InAlO3 [C2/m]
functional: PBE
remark: doubtful
orientationally averaged effective hole mass (harmonic average): 4.304 m₀

Pb6SSe3Te2 [Pm], +1.5% uniaxial strain along [001]
functional: PBEsol
remark: doubtful: the gap is so narrow that the bands may be inverted
orientationally averaged effective hole mass (harmonic average): 0.106 m₀

MgZn3O4 [P3m1]
functional: LDA
orientationally averaged effective hole mass (harmonic average): 0.657 m₀

TlGaTeSe [Ama2]
functional: PBEsol
remark: doubtful: the gap is so narrow that the bands may be inverted
orientationally averaged effective hole mass (harmonic average): 0.408 m₀

HfGeTi2O8 [Pmm2], -2% biaxial strain in the (001) plane
functional: rev-vdW-DF2
orientationally averaged effective hole mass (harmonic average): 2.230 m₀

Ga3AlO6 [Cm], +2% uniaxial strain along [010]
functional: LDA
remark: doubtful
orientationally averaged effective hole mass (harmonic average): 4.517 m₀

W3MoO12 [Pmm2], -2.4% biaxial strain in the (001) plane
functional: PBE
remark: doubtful
orientationally averaged effective hole mass (harmonic average): 1.583 m₀
strain energy per atom: 20.05 meV atom⁻¹

alpha-berlinite (AlPO4), +3.6% shear strain between [1-100] and [11-20]
functional: PBE
remark: doubtful
orientationally averaged effective hole mass (harmonic average): 4.180 m₀